Task: estimate the DFT (LDA) result for neutral platinum on the tellurium site (next to 3 Pd) in rhombohedral PdPtTe2 [R3m] (28-atom supercell).
Answer: DOS within ~0.4 eV of EF 0.516 states/eV per atom

Q: What does DFT-r2SCAN give for Rb [P1]?
A: The DOS within ~0.4 eV of EF is 0.845 states/eV per atom.

Q: What does optB86b-vdW give for As substituting for S (site 3 of 3) in NbWS3Se [P3m1] (16.7% As) (remark: doubtful)?
A: The DOS within ~0.4 eV of EF is 0.578 states/eV per atom.

Task: estimate the DFT-r2SCAN result for iridium incorporated on the nickel sublattice in rhombohedral CoNiSi4 [R-3m] (sublattice concentration 1/4).
Answer: DOS within ~0.4 eV of EF 0.205 states/eV per atom

Q: What does DFT-PBE give for orthorhombic MoGeSi [Pmn2_1]?
A: The DOS within ~0.4 eV of EF is 0.118 states/eV per atom.

Task: estimate the DFT-r2SCAN result for magnesium incorporated on the silicon sublattice (site 2 of 4) in tetragonal CSi7 [P-4m2] (sublattice concentration 1/28) (remark: doubtful).
Answer: DOS within ~0.4 eV of EF 0.111 states/eV per atom

Q: What does DFT-PBEsol give for orthorhombic Ge2SiC [Pmn2_1]?
A: The DOS within ~0.4 eV of EF is 0.258 states/eV per atom.

Task: estimate the DFT (LDA) result for A15 Ti3Sb.
Answer: DOS within ~0.4 eV of EF 1.537 states/eV per atom

Task: estimate the optB88-vdW result for ScNbSe2Te2 [Pmn21].
Answer: DOS within ~0.4 eV of EF 0.415 states/eV per atom

Task: estimate the DFT-PBE result for tetragonal TaGeSi [I4mm].
Answer: DOS within ~0.4 eV of EF 0.276 states/eV per atom

Q: What does DFT-PBEsol give for trigonal Sn2Si4C3Ge3 [P3m1]?
A: The DOS within ~0.4 eV of EF is 0.119 states/eV per atom.

Task: estimate the DFT-PBEsol result for a neutral Ti vacancy (site 1 of 2) in ZrTiN2 [C2/m] (24-atom cell).
Answer: DOS within ~0.4 eV of EF 0.335 states/eV per atom

Task: estimate the DFT-PBE result for a neutral niobium-site vacancy in hexagonal NbSiC2 [P6_3mc] (32-atom supercell).
Answer: DOS within ~0.4 eV of EF 0.295 states/eV per atom

Q: What does DFT-r2SCAN give for monoclinic Si5C [C2/m]?
A: The DOS within ~0.4 eV of EF is 0.083 states/eV per atom.

Q: What does PBE+rVV10L give for monoclinic Ni2Cu3Al5 [Cm]?
A: The DOS within ~0.4 eV of EF is 0.291 states/eV per atom.

Task: estimate the DFT-PBE result for tantalum incorporated on the niobium sublattice in hexagonal NbWS4 [P-6m2] (sublattice concentration 1/4).
Answer: DOS within ~0.4 eV of EF 0.349 states/eV per atom

Q: What does DFT-PBE give for aluminum incorporated on the indium sublattice (next to 8 In, 2 Sr and 2 Zr) in tetragonal SrZrIn6 [P4/mmm] (4.17% Al substitution)?
A: The DOS within ~0.4 eV of EF is 0.500 states/eV per atom.

Q: What does DFT-PBEsol give for zinc-blende FeN [F-43m]?
A: The DOS within ~0.4 eV of EF is 0.657 states/eV per atom.

Q: What does PBE+D3(BJ) give for trigonal Hf2ZrSe5Te [P3m1]?
A: The DOS within ~0.4 eV of EF is 0.159 states/eV per atom.

Q: What does LAK give for a neutral platinum-site vacancy in hexagonal BaPtSb [P-6m2] (24-atom supercell) (remark: doubtful)?
A: The DOS within ~0.4 eV of EF is 0.511 states/eV per atom.

Task: estimate the DFT-PBE result for cubic LiRuGa2 [Fm-3m].
Answer: DOS within ~0.4 eV of EF 0.431 states/eV per atom

Task: estimate the DFT-r2SCAN result for antimony incorporated on the tellurium sublattice (next to 3 Ta) in hexagonal TaWTe4 [P-6m2] (25% Sb substitution) (remark: doubtful: the average over energy may be far from the value at the Fermi level itself, and can even change the other way).
Answer: DOS within ~0.4 eV of EF 0.378 states/eV per atom

Task: estimate the vdW-DF-C09 result for IrInBi [F-43m].
Answer: DOS within ~0.4 eV of EF 0.470 states/eV per atom

Q: What does LAK give for trigonal RuCoRh [P3m1]?
A: The DOS within ~0.4 eV of EF is 1.065 states/eV per atom, the spin polarisation in the vicinity of the Fermi level is -13.34 % and the largest single-site spin moment (m_max) is 2.067 μB.

Task: estimate the PBE+D3(BJ) result for ZrCl3 [P63/mcm] (remark: doubtful).
Answer: DOS within ~0.4 eV of EF 0.275 states/eV per atom

Q: What does vdW-DF2 give for Ta3AlC2 MAX phase?
A: The DOS within ~0.4 eV of EF is 0.211 states/eV per atom.

Task: estimate the TPSS result for Hf2Nb2C2PN [I4/mmm].
Answer: DOS within ~0.4 eV of EF 0.405 states/eV per atom

Task: estimate the DFT-PBE result for mercury incorporated on the indium sublattice (next to 1 As and 3 Sb) in CuPt-ordered InAs0.5Sb0.5 (sublattice concentration 1/14).
Answer: DOS within ~0.4 eV of EF 0.145 states/eV per atom

Task: estimate the MS2 result for hexagonal W3VS4Se4 [P-6m2].
Answer: DOS within ~0.4 eV of EF 0.177 states/eV per atom, spin polarisation in the vicinity of the Fermi level -29.60 % and largest single-site spin moment (m_max) 0.810 μB

Q: What does DFT-PBEsol give for substitutional vanadium in niobium (sublattice concentration 1/32)?
A: The DOS within ~0.4 eV of EF is 1.401 states/eV per atom.

Task: estimate the DFT-PBEsol result for a neutral nickel-site vacancy in cubic PtCuNi [F-43m] (24-atom supercell).
Answer: DOS within ~0.4 eV of EF 1.285 states/eV per atom, spin polarisation in the vicinity of the Fermi level -49.16 %, cell spin magnetic moment 7.226 μB and largest single-site spin moment (m_max) 0.822 μB

Q: What does rVV10 give for neutral lead on the tin site in rhombohedral PbSnSe2Te [R3m] (35-atom supercell)?
A: The DOS within ~0.4 eV of EF is 0.519 states/eV per atom.